DFT results

RPBE gives Pd diffusion along the (10-12)[1-210] symmetric tilt grain boundary in hcp Ru (remark: the same calculation in r2SCAN missed its lab check) an activation energy Q for diffusion parallel to [1-210], incl. any defect formation of 3.57 eV, an activation energy Q for diffusion parallel to [10-1-1], incl. any defect formation of 3.94 eV, an activation energy in the easiest direction minus the bulk value of -1.06 eV and an activation enthalpy of s·δ·Dgb relative to volume diffusion, lowest-energy direction of -1.38 eV.
DFT (PBEsol) predicts that F diffusion along the Σ17 (530)[001] symmetric tilt grain boundary in bcc Mo (remark: the same calculation in r2SCAN missed its lab check) has an activation energy Q for diffusion parallel to [001], incl. any defect formation of 0.78 eV, an activation energy Q for diffusion parallel to [3-50], incl. any defect formation of 1.48 eV, an activation energy in the easiest direction minus the bulk value of 0.13 eV and an activation enthalpy of s·δ·Dgb relative to volume diffusion, lowest-energy direction of -2.08 eV.
r2SCAN meta-GGA gives F diffusion in the Ir bulk (remark: this method missed its lab check) an Ea (diffusion, incl. any defect formation) of 2.94 eV.
RPBE gives diffusion of Te along the fcc Rh Σ5 (310)[001] symmetric tilt GB (remark: the same calculation in r2SCAN missed its lab check) an activation energy Q for diffusion parallel to [1-30], incl. any defect formation of 1.69 eV.
RPBE gives Al diffusion along the Σ5 (001) twist grain boundary in fcc Cu (remark: the same calculation in r2SCAN missed its lab check; may depend on the cell's width) an activation energy Q for diffusion parallel to [-130], incl. any defect formation of 0.76 eV, an activation energy in the easiest direction minus the bulk value of -0.87 eV and an activation enthalpy of s·δ·Dgb relative to volume diffusion, lowest-energy direction of -0.92 eV.